1. AgCuSnTe3 (P21/m), (102) face: r2SCAN+rVV10 E_vac − EF 5.06 eV
2. TaNbAs2 (Imm2), (110) face: r2SCAN+rVV10 E_vac − EF 4.20 eV
3. WMoTc2 (Fm-3m), (311) face: r2SCAN E_vac − EF 4.15 eV
4. PaSn4 (I4/m), (231) face: PBEsol E_vac − EF 4.08 eV
5. LuHfAu4 (P4/mmm), (112) surface: r2SCAN E_vac − EF 3.66 eV
6. CoTe3 (Pnnm), (100) face, spin-paired calculation: r2SCAN+rVV10 E_vac − EF 4.67 eV
7. K3Mo2O7 (I4/mmm), (001) surface: r2SCAN+rVV10 E_vac − EF 1.91 eV
8. TaMo3 (Fm-3m), (211) surface: r2SCAN E_vac − EF 3.98 eV
9. Ta4CN (C2/m), (40-1) face: r2SCAN E_vac − EF 3.84 eV
10. InTe3 (Im-3m), (210) face: r2SCAN+rVV10 E_vac − EF 4.53 eV
11. YTcRu (Cmcm), (001) face: r2SCAN E_vac − EF 2.65 eV
12. Sn2Sb (I41/amd), (100) face: r2SCAN+rVV10 E_vac − EF 4.29 eV
13. Co2MnGe (Fm-3m), (331) face: r2SCAN E_vac − EF 4.28 eV
14. ZnPd3Se4 (P-43n), (100) face: r2SCAN E_vac − EF 5.19 eV
15. Nb2Ru6B (Fm-3m), (110) surface: r2SCAN E_vac − EF 4.20 eV
16. PdCu5Zn6 (P-3m1), (10-18) face: r2SCAN E_vac − EF 4.46 eV
17. Pd5Zn2In2 (P4/mmm), (110) face: r2SCAN E_vac − EF 4.42 eV
18. BeGeP2 (Pmma), (102) face: r2SCAN E_vac − EF 5.20 eV
19. Ag3Au3In (Ama2), (010) face: r2SCAN E_vac − EF 4.51 eV
20. TaWSi4 (P4/nmm), (203) surface: r2SCAN E_vac − EF 4.95 eV
21. Zr2N (P42/mnm), (221) face: PBEsol E_vac − EF 3.22 eV
22. Ni2OsIr2 (C2/m), (21-1) face, spin-paired calculation: r2SCAN E_vac − EF 5.35 eV
23. Mg2Ga4Sn (I4/mmm), (310) surface: r2SCAN E_vac − EF 3.98 eV
24. SmBi8 (P-3m1), (10-16) face: r2SCAN+rVV10 E_vac − EF 4.23 eV
25. KSr3Ta4O12 (P4/mmm), (112) face: r2SCAN E_vac − EF 2.94 eV
26. RuSb2O6 (P42/mnm), (001) face: r2SCAN E_vac − EF 4.63 eV
27. Hf3CN (R-3), (11-26) face: r2SCAN E_vac − EF 3.33 eV
28. PdPtHg2 (I4/mmm), (213) face: r2SCAN E_vac − EF 4.73 eV
29. FeTe2 (Pa-3), (110) face: r2SCAN E_vac − EF 4.99 eV
30. MgTaN2 (P63/mmc), (10-11) surface: r2SCAN E_vac − EF 3.17 eV
31. Mg3Rh4Al (I41/amd), (102) surface: r2SCAN E_vac − EF 4.38 eV
32. Sc3B3N (C2/m), (021) face: PBEsol E_vac − EF 3.09 eV